DFT results

* Mn8Ni7O24 (space group P-3, #147): HSE06 hybrid DFT density 5.60 g/cm³, energy above competing phases 68 meV/atom
* K2NbAs2 (space group Ibam): r2SCAN meta-GGA density 3.32 g/cm³, cohesive energy 3.43 eV/atom
* F2Ni14O13 (space group P-3m1, #164): r2SCAN+U+rVV10 density 6.59 g/cm³, energy above competing phases 13 meV/atom
* Al5N4 (space group I-4m2, #119): r2SCAN meta-GGA density 3.11 g/cm³, energy above competing phases 65 meV/atom, cohesive energy 5.51 eV/atom, states at Fermi level 0.04 per eV per atom
* ZnHf2O5 (space group Cmcm): r2SCAN meta-GGA density 7.81 g/cm³, energy above competing phases 84 meV/atom, cohesive energy 6.73 eV/atom
* BeB2O4 (space group Pc): r2SCAN meta-GGA density 3.20 g/cm³, energy above competing phases 37 meV/atom, cohesive energy 6.60 eV/atom
* CaRuSe5Si (space group Pc, #7): r2SCAN meta-GGA density 4.76 g/cm³, energy above competing phases 55 meV/atom, cohesive energy 4.13 eV/atom
* Au4MoO4 (space group P2/c, #13): r2SCAN meta-GGA density 11.73 g/cm³, energy above competing phases 83 meV/atom, cohesive energy 4.27 eV/atom, states at Fermi level 0.19 per eV per atom
* RhNbF8 (space group R-3m): r2SCAN+rVV10 density 4.92 g/cm³, energy above competing phases 202 meV/atom, cohesive energy 4.52 eV/atom
* Co2CuGe2 (space group Pmma, #51): r2SCAN meta-GGA density 8.62 g/cm³, cohesive energy 4.28 eV/atom, states at Fermi level 0.409 per eV per atom
* beta-Fe2O5P: r2SCAN+U density 4.11 g/cm³, energy above competing phases 4 meV/atom, states at Fermi level 0.10 per eV per atom; vs experiment: Fe2O5P (Pnma): density = 4.18 g/cm³ (single crystal, direct density measurement)
* Cs4InNaSn3 (space group Cc, #9): r2SCAN meta-GGA density 4.03 g/cm³, energy above competing phases -14 meV/atom, cohesive energy 2.12 eV/atom
* BaAlRhO4 (space group P-1): r2SCAN meta-GGA density 5.89 g/cm³, energy above competing phases 55 meV/atom, cohesive energy 5.60 eV/atom
* BeMgS3Zn (space group Cc, #9): r2SCAN+rVV10 density 2.92 g/cm³, energy above competing phases 53 meV/atom, cohesive energy 4.02 eV/atom
* BMo4 (space group P4/mmm, #123): r2SCAN meta-GGA density 9.22 g/cm³, energy above competing phases 300 meV/atom, cohesive energy 5.65 eV/atom, states at Fermi level 0.87 per eV per atom
* Bi2CdS4 (space group C2/m, #12), no spin: r2SCAN+rVV10 density 6.41 g/cm³, cohesive energy 3.23 eV/atom
* AlO5SbSr2 (space group Pca2_1, #29): r2SCAN meta-GGA density 4.65 g/cm³, energy above competing phases 36 meV/atom, cohesive energy 5.41 eV/atom
* Y2PtO5 (space group C2/m): r2SCAN meta-GGA density 6.90 g/cm³, energy above competing phases 79 meV/atom, cohesive energy 6.19 eV/atom
* Cu5S4Y (space group P-31m, #162): r2SCAN+rVV10 density 5.35 g/cm³, energy above competing phases 30 meV/atom, cohesive energy 4.49 eV/atom
* Co2CuInMnSi (space group P4/nmm, #129): r2SCAN meta-GGA density 7.76 g/cm³, energy above competing phases 223 meV/atom, cohesive energy 4.06 eV/atom, states at Fermi level 0.42 per eV per atom
* Mo5O14Cl2 (space group P21): r2SCAN+rVV10 density 4.13 g/cm³, energy above competing phases 8 meV/atom, cohesive energy 5.44 eV/atom
* HfInPSe6 (space group C2/m, #12): r2SCAN+rVV10 density 5.57 g/cm³, energy above competing phases 45 meV/atom, cohesive energy 3.95 eV/atom
* Fe2MnPd (space group P4mm, #99): r2SCAN meta-GGA density 8.45 g/cm³, energy above competing phases 128 meV/atom, cohesive energy 4.31 eV/atom, states at Fermi level 0.52 per eV per atom
* NdCoGe (space group P4/nmm): r2SCAN meta-GGA density 7.58 g/cm³, energy above competing phases 26 meV/atom, states at Fermi level 0.37 per eV per atom